Relaxed structures from a DFT study of the aqueous cleavage of the Si-O bond of SiF3-OSi(OH)3 (a cluster model of SiO2) by OH⁻; 2 further explicit waters

They can include metastable forms and fragments. Learned potentials proposed many of the starting structures.

The reactants' complex (3 F, 8 H, 7 O and 2 Si atoms, charge -1, singlet), relaxed in B3LYP-D4 in a continuum of water:
20
pbc="F F F"
O -2.307 0.838 -0.044
Si -0.845 1.232 -0.677
O -1.122 2.736 -1.292
O -0.176 0.187 -1.651
O 0.168 1.473 0.655
Si 1.202 0.87 1.672
F 2.641 1.531 1.552
F 1.408 -0.7 1.539
F 0.748 1.116 3.177
O 2.477 0.006 -1.496
O -2.089 -1.616 1.136
O -0.473 -2.34 -0.939
H -2.325 -0.03 0.434
H -0.47 3.082 -1.919
H 1.48 0.062 -1.567
H 2.646 -0.846 -1.07
H -1.573 -1.56 1.954
H -1.466 -1.987 0.459
H 0.402 -2.663 -0.679
H -0.326 -1.391 -1.244

The products' complex (3 F, 8 H, 7 O and 2 Si atoms, charge -1, singlet), relaxed in B3LYP-D4 in a continuum of water:
20
pbc="F F F"
O -3.307 1.157 -1.684
Si -1.846 0.774 -1.05
O -1.783 -0.829 -0.731
O -1.623 1.625 0.337
O -0.807 1.215 -2.225
Si 1.208 -1.001 1.631
F 1.828 -2.578 1.822
F 0.596 0.587 1.469
F 1.726 -0.619 3.138
O 2.215 -0.702 0.332
O -0.351 -1.585 1.444
O 1.804 1.149 -1.632
H -4.099 0.883 -1.199
H -1.293 -1.126 0.076
H -0.853 1.344 0.876
H 2.781 -1.445 0.076
H 0.166 1.196 -2.013
H -0.418 -2.55 1.512
H 2.092 2.004 -1.276
H 1.964 0.5 -0.902

An intermediate (3 F, 8 H, 7 O and 2 Si atoms, charge -1, singlet), relaxed in B3LYP-D4 in a continuum of water:
20
pbc="F F F"
O -2.318 -0.321 -2.312
Si -1.359 0.215 -1.09
O -2.061 -0.11 0.347
O -1.287 1.815 -1.393
O 0.099 -0.503 -1.182
Si 1.546 -0.705 -0.414
F 2.006 -1.953 -1.472
F 2.816 0.185 -0.951
F 1.214 0.568 0.707
O 0.636 3.12 0.013
O -0.77 -1.579 2.215
O 1.663 -1.728 0.909
H -2.623 -1.24 -2.272
H -1.578 -0.639 1.037
H -0.634 2.36 -0.884
H 0.981 2.282 0.387
H 0.148 -1.673 1.867
H -0.675 -1.073 3.036
H 0.307 3.621 0.775
H 1.888 -2.641 0.676

An intermediate (3 F, 8 H, 7 O and 2 Si atoms, charge -1, singlet), relaxed in B3LYP-D4 in a continuum of water:
20
pbc="F F F"
O 2.031 0.355 0.742
Si 0.558 0.366 1.502
O 0.219 -1.052 2.238
O 0.692 1.497 2.689
O -0.493 0.762 0.367
Si -0.821 0.658 -1.324
F -0.938 0.63 -3.026
F -2.463 0.376 -1.122
F -1.015 2.343 -1.395
O -0.32 -1.007 -1.338
O 1.167 1.106 -1.689
O -1.05 -2.71 0.547
H 2.841 0.147 1.228
H -0.263 -1.729 1.688
H 0.034 1.494 3.399
H -0.322 -1.382 -2.229
H 1.284 2.063 -1.805
H 1.721 0.859 -0.908
H -2.012 -2.676 0.658
H -0.85 -2.1 -0.221
